compound & symmetry & system & theory & remark & formation energy E_f [eV] \\
\hline
intermetallic V6PdAl & Pm-3, No. 200 & Va_Pd⁰, 32-atom supercell, elemental reference states & r²SCAN+D3(BJ) & - & 3.99 \\
lanthanum copper oxide (LaCuO3) & Imma, No. 74 & Va_O⁰ (5-fold site), 40-atom supercell, elemental reference states & SOGGA & doubtful: it includes the strain energy of another functional's geometry & 1.32 \\
CaHfCu4Al2 & P-6m2 & neutral Hf vacancy, 32-atom cell, from the pure elements & r²SCAN+SOC & doubtful: it includes the strain energy of another functional's geometry & 2.30 \\
LaPdCd & P31m & neutral Pd interstitial, 27-atom cell, from the pure elements & r²SCAN+SOC & doubtful: it includes the strain energy of another functional's geometry & 0.63 \\
CdHg3S2Te2 & Amm2 & neutral S-on-Te antisite (next to 4 Hg), 32-atom cell, from the pure elements & r²SCAN+SOC & doubtful: it includes the strain energy of another functional's geometry & -0.01 \\
indium gallium aluminum arsenide (In4GaAl2As7) & R3m, No. 160 & Va_As⁰ (site 2 of 7), 42-atom supercell, elemental reference states & r²SCAN+D4 & doubtful & 3.25 \\
Sc3SiC & Pm-3m & neutral C-on-Si antisite, 35-atom cell, from the pure elements & PET-OMAD-S (machine-learned potential) & - & 4.05 \\
strontium plutonium oxide (SrPuO4) & R-3m, No. 166 & Pu_Sr⁰, 24-atom supercell, elemental reference states & r²SCAN & doubtful: it includes the strain energy of another functional's geometry & -4.91 \\